## Ta2Co (space group I4/mcm)
DFT-PBEsol results
minimum optical phonon frequency ω_min at the Γ point (imaginary modes negative): 99.74 cm^-1